DFT results

When an O vacancy with added S near the interface of amorphous SiO2 on amorphous InGaZnO4 (model 2) (0.5 Å into the amorphous InGaZnO4 from interface 1) is calculated with HSE06 hybrid DFT (remark: one site in one model; this method missed its lab check), the Fermi-contact term A$_{iso}$ for S-33, atom of highest spin density, q = +1 is 31.9 MHz.